DFT results

r2SCAN+rVV10 gives Ni adatom on a free-standing 1T-ZrS₂ monolayer containing a single top-layer S vacancy (adsorption geometry, approach from the underside) (remark: this method missed its lab check) a z − z_mid, with z_mid the mid-plane of the sheet of -1.37 Å.

r2SCAN ΔSCF gives a vacancy of O next to a vacancy of Si in Si2N2O (Cmc21) (charge -2, atom: Si with 3 N at 1.62 to 1.77 Å and 1 O at 1.67 Å, 3.0 Å from the defect) (remark: such values missed their lab check; the frozen core may make Si's shifts 10 to 20% too large) a Si 2p core-electron binding energy shift (ΔCEBE) relative to the pristine lattice of -2.51 eV, an initial-state Si 2p binding-energy shift with respect to the pristine crystal of -2.46 eV and a core-hole screening component of the silicon 2p XPS chemical shift vs. the defect-free crystal of -0.05 eV.

r2SCAN on r2SCAN+rVV10 geometries predicts that a free-standing (111) film of 5 cation layers cut from polar orthorhombic (Pca21) HfO2 (polar axis c, with 5 H2O taken up on each face per 45 Å² cell) (remark: not checked against measurements; some molecules are loosely bound and turn easily; sensitive to the arrangement of H) has a vacuum level step across the film (positive-polarization side minus negative-polarization side) of -3.21 eV.

r2SCAN+rVV10 predicts that the reaction Si-C + HF → Si-F + H-C of one molecule with one Si-C bond in organosilicate glass (SiCOH) with CH2 as a quarter of its bridges (modelled as Si32C16O48H32) (at one 1.86 Å bond picked as typical, with the attacked Si bonded to 2 O and 2 C, and the leaving C to 2 H and 2 Si at angles of 107°, 110° and 115° to the bond) (remark: this method missed its lab check on reaction energies; the glass is a bond-switching model) has a Gibbs free energy of reaction at 25 °C with each gas at 1 bar of -0.07 eV, a Gibbs free energy of reaction at 400 °C with each gas at 1 bar of 0.49 eV and a Gibbs free energy of reaction at 900 °C with each gas at 1 bar of 1.22 eV.

transition-state theory on HSE06-D3(BJ)//r2SCAN+rVV10 predicts that the reaction Mo(NMe2)4 → MoC8H24N4* (in which the surface's N-Si bond parts; Mo(NMe2)4 = tetrakis(dimethylamido)molybdenum) on amorphous Si3N4 with 4.3 NH2 and 4.3 NH per nm² (1.16 nm² cell, gas at 10 Pa) (remark: r2SCAN+rVV10 missed its lab check on sticking probabilities; a structure isn't fully relaxed; its edge-sharing tetrahedra may be unusually reactive; one patch of a glass that a learned potential made; other bonds change too; the adsorbed and transition states count from slightly different forms of the surface; the slab has a lower form; with estimated vibrations) has a log10 of the net turnover frequency in s⁻¹ at 150 °C, neglecting competing reactions of -10.4, a log10 of the net turnover frequency in s⁻¹ at 250 °C, neglecting competing reactions of -9.0, a log10 of the net turnover frequency in s⁻¹ at 350 °C, neglecting competing reactions of -7.9 and a log10 of the net turnover frequency in s⁻¹ at 450 °C, neglecting competing reactions of -7.4.

scalar-relativistic r2SCAN gives a neutral Mg atom interacting with a neutral V atom in vacuum (lowest state found, referenced to the free atoms) (remark: not checked against measurements; r2SCAN's free V atom has a configuration that isn't the lowest in CCSD(T)) a potential energy of interaction with the atoms 2.4 Å apart of -0.224 eV and a potential energy of interaction with the atoms 2.6 Å apart of -0.498 eV.

PBE0-D3(BJ) predicts that gaseous AlMe(NMe2)2 has a molecular dipole moment of 0.15 D, an energy of the highest-lying occupied molecular orbital of -5.84 eV, a computed ΔE_HOMO-LUMO of 5.51 eV, a zero-point correction of 526.2 kJ/mol, a standard molar entropy at 298 K of 458 J/(mol K) and a harmonic wavenumber of the strongest infrared band of 2969 1/cm.

DFT-r2SCAN gives Mo Σ7 (321)[1̄11] symmetric tilt GB (bcc) containing Zr (Γ = 1/0.93 atoms/nm²) (remark: only its sign was checked against measurements) a solute-induced change in the work of separation per solute atom in the Rice-Wang model, solute staying where cleavage leaves it (negative = embrittling) of 0.01 eV and a Δ(2γ_int), solute left at its as-cleaved site of 0.00 J m-2.

DFT-HSE06 gives a Si atom (bonded to 1 O at 1.59 Å and 2 Si at 2.27 to 2.30 Å; 0.0 Å from the defect's centre; 1.0 Å into the Si from the Si/SiO2 interface at the channel's lower face) at a Si dangling bond (backed by two Si and one O) (charge +1; 1.0 Å into the Si from the Si/SiO2 interface at the channel's lower face) in a stack of HfO₂/SiO₂/Si(001) (remark: one small model of the interface) an IAO partial charge on Si in the ground state of 0.85 e.

CCSD(T)//ωB97X-D3(BJ) gives the CHF₂ + Br channel of gas-phase CHF₂Br dissociation (remark: not checked against measurements) a BDE at 0 K of 2.93 eV.

transition-state theory on optB88-vdW//r2SCAN+rVV10 gives the reaction C6H15OSi* + H* → C6H16OSi at a full inhibitor layer of (tert-butyl)(dimethylamino)dimethylsilane (bound by SiMe2(tBu)(NMe2) + H* → SiC6H15* + C2H7N; 2.1 per nm²) on amorphous SiO₂ film surface with an areal OH density of 4.1/nm² (surface cell area 1.45 nm²) (remark: r2SCAN+rVV10 missed its lab check on layers' densities and losses; one patch of a glass that a learned potential made; the adsorbed product is no minimum; the loss may only thin the layer; the products lie above the transition state; the slab has a lower form) a log10 of the net turnover frequency in s⁻¹ at 150 °C, neglecting competing reactions of -9.4, a log10 of the net turnover frequency in s⁻¹ at 250 °C, neglecting competing reactions of -3.8, a log10 of the net turnover frequency in s⁻¹ at 350 °C, neglecting competing reactions of 0.0 and a log10 of the net turnover frequency in s⁻¹ at 450 °C, neglecting competing reactions of 2.7.

DFT-PBEsol gives copper on the Ni sublattice at the Σ3 (111)[11̄0] symmetric tilt grain boundary in NiAl with the CsCl structure (solute coverage 1.76 atoms/nm²) (remark: not checked against measurements) an E_seg at the most stable site vs. the same site type in bulk NiAl (negative if bound) of -0.21 eV.

DFT (LDA) predicts that monoclinic Hf₀.₅Zr₀.₅O₂ (P21/c) alloyed with Al and Ta at 6.25% and 6.25% of the metal sites, respectively (lattice-matched to the polar phase's (001) plane under +2% biaxial strain, own minimum-energy orientation, cation disorder from a single Hf₁₄Zr₁₄Al₂Ta₂O₆₄ SQS) (remark: not checked against measurements) has a computed bandgap (counting any defect levels) of 3.52 eV.

rev-vdW-DF2 predicts that CCOH* on Ru(101̄5) (remark: this method missed its lab check) has a ΔEf (vs. CH₄(g), H₂O(g), H₂(g)) of 1.80 eV.

B3LYP-D4/C-PCM predicts that the intermediate in the aqueous oxidation of the Si-H bond of Si(GeH3)2(OH)-H (a cluster model of SiGe) by H2O2 (3 further explicit waters, etchant at 1 mol/L, multistep oxidation; at this point: adduct) has a length of the Si–H bond to the leaving group of 1.539 Å.

HSE06+rVV10 on r2SCAN+rVV10 geometries predicts that one Ti atom on suspended single-layer 1H-WS₂ with one O substituting for S on the upper side (as adsorbed, incident from above, supercell with 81 atoms in the sheet) has a highest occupied molecular orbital (HOMO) energy with respect to the vacuum on the atom's side of the sheet of -4.64 eV and a LUMO energy relative to the vacuum level on the atom's side of -3.58 eV.

LAK ΔSCF on r2SCAN geometries gives an O atom (bonded to 3 Hf at 2.07 to 2.23 Å and 1 La at 2.30 Å; bonded to the added La; 4.8 Å into the monoclinic HfO2(010) from the electrode's outer plane) at La on Hf's site (3.0 Å into the monoclinic HfO2(010) from the electrode's outer plane) in a stack of m-HfO₂(010) with TiN(001) top and bottom electrodes and 7.5 additional O atoms per nm² (remark: atoms' shifts narrowly missed their lab check; one small model of the interface; includes a wider rearrangement of the stack) a ΔEB(O 1s) relative to the same atom in the defect-free system of -0.94 eV.

DFT-r2SCAN gives the Σ21 (111) twist grain boundary in fluorite CoSi2 (remark: may include another fault beside the boundary; a lower structure may exist) a maximum interstitial hole radius (hole center to nearest nucleus) of 2.29 Å.

PBE0-D3(BJ)/SMD//B3LYP-D4 with 12 explicit outer waters gives the aqueous equilibrium [Au(H2O)2]⁺ + SO3²⁻ ⇌ [Au(SO3)(H2O)]⁻ + H2O (ligand, in any protonation state: sulfite) (remark: the same calculation in ωB97M-V/SMD missed its lab check; the method's mean absolute error on like measurements is 2.2 log units) a log stability constant (log₁₀ K) at 25 °C of 19.3.

r2SCAN+rVV10//rev-vdW-DF2 gives CH₃CH* → CH₃* + CH* on Al-terminated RuAl(100) (remark: not checked against measurements) an energy of reaction with all species adsorbed separately of 0.08 eV.

ωB97X-D3(BJ) predicts that gaseous HNEt2⁺ (doublet, cation of: diethylamine) has a ZPE correction of 4.032 eV.

ωB97M-V/SMD//B3LYP-D4 predicts that the aqueous scission of the silicon–oxygen bond in SiF₃-OSiF₃ (a molecular model for SiO₂) by HF in the presence of H₃O⁺ (associative mechanism, 3 additional explicit waters, preformed etchant complex at 1 mol/L) (remark: this method missed its lab check) has an electronic energy of the pre-reaction complex with respect to the separated reactants of -34.5 kJ/mol, an electronic energy of the first saddle point (Si–F bond making with H transfer) relative to the separated-reactant asymptote of -39.2 kJ/mol, an electronic energy of the first intermediate (adduct) relative to the separated reactants of -70.4 kJ/mol, an electronic energy change from the separated reactants to the second transition state, in which a new Si–O bond is formed of -52.5 kJ/mol, an electronic energy of the adduct intermediate IM2 with respect to the separated reactants of -69.3 kJ/mol and a ΔE(TS3, H transfer) relative to isolated reactants of -52.0 kJ/mol.

rev-vdW-DF2 gives Si/Ti-terminated TiSi(210) with one outermost Si atom replaced by C (axes b < c < a) (remark: this method missed its lab check on pure metals) a substitution energy of C for Si (C referenced to gas-phase CH₄ minus 2 H₂, Si to solid Si) of 2.38 eV and an impurity segregation energy, E(this site) − E(same site type 5.0 Å deep) of -0.44 eV.

r2SCAN-D4//ωB97X-D3(BJ) predicts that the reaction SnCl₃(NiPr₂)(g) + e⁻ → SnCl₃⁻(g) + NiPr₂(g) (remark: not checked against measurements) has a 0 K thermochemical threshold energy of -1.78 eV.